Calculated properties

1. gaseous B(OMe), name: methoxoboron: ωB97M-V//ωB97X-D3(BJ) B 2s AO contribution to the ionized MO (vertical ionization) 67 %, B 2p AO contribution to the ionized MO (vertical ionization) 22 %, r.m.s. radius of the orbital that loses an electron on vertical ionisation 1.2 Å
2. orthorhombic TiSi₂ [Fddd, orthorhombic], Ge substituting for Si at the (001) stacking fault, displacement vector 1/4[110], lattice parameters b < a < c: r2SCAN (remark: not checked against measurements) segregation energy at the site closest to the fault plane (negative = bound) -0.023 eV
3. TaH₂⁺ formation from gas-phase Ta(O)H₂ (e⁻ + Ta(O)H₂ → TaH₂⁺ + O + 2e⁻): CCSD(T)//ωB97X-D3(BJ) (remark: not checked against measurements; some of this molecule's thresholds have a large triples correction) thermodynamic energy threshold E_thr at 0 K 15.96 eV
4. rock-salt TiN [Fm-3m], Au on Ti's site: PBEsol (remark: not checked against measurements) relaxation volume ΔV_rel 7.6 Å³, lower bound over defect orientations of the formation energy change per unit tensile biaxial strain in the (001) plane -232 meV/%, maximum dE_f/dε over defect orientations for biaxial tensile strain in the (001) plane -219 meV/%, dE_f/dε for uniaxial stress ∥ [100] (ε > 0 in tension, min. over orientations) -102 meV/%, maximum ∂E_form/∂ε over orientations, uniaxial tension along [100] with lateral relaxation -91 meV/%
5. (101) surface of α-cristobalite SiO₂ with 4.9 Q³ silanols/nm², band of the rock of CH3 bonded to Si (2 modes per cell) at the reacting site after the step O-H* + SiMe2(NMe2)2 → O-SiMe(NMe2)2* + CH4, lateral cell size 1.6 nm²: PBEsol (remark: such values missed their lab check in r2SCAN+rVV10; the product may have lower forms) intensity-weighted average harmonic wavenumber 785 cm⁻¹
6. gas-phase reaction MoI → Mo + I: a collision-limit estimate on ωB97M(2)//PBE0-D3(BJ) (remark: not checked against measurements) log10 of an upper bound on the high-pressure rate constant in s⁻¹ at 200 °C -14.3, log10 of an upper bound on the high-pressure rate constant in s⁻¹ at 300 °C -9.4, log10 of an upper bound on the high-pressure rate constant in s⁻¹ at 400 °C -5.9
7. GaN, Pd_Ga, ground-state structure at each charge state q: r2SCAN (remark: not checked against measurements) relaxation volume ΔV_rel of the 0 charge state 5.5 Å³, dE_f/dε for biaxial strain in the (001) plane, tension positive, q = 0 -99 meV/%, strain derivative of the defect formation energy under uniaxial tension along [100], charge state 0 -33 meV/%
8. amorphous In-Ga oxide (In:Ga = 1:1), Ga atom (bonded to 4 O and 1 H; to 5 O without the defect; 1.89 Å from the defect) at an O vacancy holding one H (charge -1; as H on metal; the missing O was bonded to 1 In and 2 Ga; nearest metals Ga at 1.9 Å, Ga at 2.0 Å, In at 2.2 Å, In at 3.1 Å and Ga at 3.2 Å): r2SCAN (remark: such values missed their lab check; a learned potential made the glass; it may ionize in a larger cell; metals trap two of the electrons, and in HSE06 such forms are almost never as stable as charge +1) quadrupole interaction constant C_Q of the ⁷¹Ga nucleus -19.1 MHz, quadrupolar asymmetry parameter ηQ 0.82
9. a-Al₂O₃ with an OH site density of 7.2 sites/nm², reaction O-H* + Ru(tmm)(CO)3 → O-Ru(CO)3(tmm·H)* (Ru(tmm)(CO)3 = tricarbonyl(trimethylenemethane)ruthenium) at a full inhibitor layer of acetic acid (bound by AcOH + OH* → C2H3O2* + H2O; 5.4 per nm²), lateral cell area: 1.11 nm²: ωB97M-V//r2SCAN+rVV10 (remark: not checked against measurements; a surface atom is drawn up, over an unknown barrier; from a constrained structure, not a true saddle; one patch of a glass that a learned potential made; the reference layer relaxed to a lower form; the slab has a lower form) transition-state energy relative to the separated reactants 3.61 eV, activation barrier from the adsorbed state 4.21 eV, ΔETS = ETS(with inhibitor) − ETS(without inhibitor), best site on each surface 2.96 eV
10. isolated system of one neutral tellurium atom and one neutral osmium atom, lowest electronic state found, head-on collision, vs. center-of-mass energy: scalar-relativistic LDA (remark: not checked against measurements; lacks spin-orbit coupling, which matters here) r_min at 1 eV 1.864 Å, r_min at 3 eV 1.809 Å, r_min at 10 eV 1.683 Å, r_min at 30 eV 1.503 Å, r_min at 100 eV 1.253 Å
11. hydroxylated MgO(111), with 13.1 bridging OH per nm², band of the O-H stretch of weakly hydrogen-bonded OH bonded to three Mg (one mode per cell) at the reacting site after the step O-H* + MoO2Cl2 → O-MoO2Cl* + HCl, 0.9 nm² cell: r2SCAN+rVV10 (remark: not checked against measurements; the product may have lower forms) surface-normal component of the infrared intensity per cell 64 km/mol
12. 4H-SiC [P63mc], interstitial Ta, net spin 1 μB at charge +2 and 0 μB at charge +1: r2SCAN (remark: such barriers missed their lab check, and real ones can be far lower) Marcus barrier height for hole trapping at the defect with charge +1 0.77 eV
13. NH₂/NH-terminated amorphous Si₃N₄ (4.3 NH₂/nm², 4.3 NH/nm²), reaction N-H* + Si3H8 → N-SiH2(SiH3)* + SiH4, 1.16 nm² slab cell, gas phase at 10 Pa: transition-state theory on HSE06-D3(BJ)//r2SCAN+rVV10 (remark: r2SCAN+rVV10 missed its lab check on sticking probabilities; its edge-sharing tetrahedra may be unusually reactive; one patch of a glass that a learned potential made; other bonds change too; the saddle may be that of another motion; the slab has a lower form) log10 of the net turnover frequency in s⁻¹ at 150 °C, neglecting competing reactions -4.8, log10 of the net turnover frequency in s⁻¹ at 250 °C, neglecting competing reactions -4.0, log10 of the net turnover frequency in s⁻¹ at 350 °C, neglecting competing reactions -3.4, log10 of the net turnover frequency in s⁻¹ at 450 °C, neglecting competing reactions -2.9
14. monoclinic ZrO₂ [P2₁/c, monoclinic]: r2SCAN+rVV10//rev-vdW-DF2 (remark: not checked against measurements) harmonic formation enthalpy at 298 K relative to solid Zr and gaseous O₂ at 1 bar -3.800 eV per atom
15. V atom occupying the tungsten site next to adsorbed atomic hydrogen in a single 2H-WSe₂ layer in vacuum: r2SCAN+rVV10 (remark: the same atoms are lower as another defect; not checked against measurements) formation energy when neutral (from bcc V, H2 gas and bcc W) 0.29 eV
16. gaseous SiCpCl, name: chloro(cyclopentadienyl)silicon: ωB97M-V//ωB97X-D3(BJ) spin degeneracy of the electronic ground state 1